Simulation summary

alpha-ZrSi in Pnma; optB88-vdW; formation enthalpy -0.87 eV atom⁻¹ [lab value: formation enthalpy = -0.759 eV/atom (B27 orthorhombic)]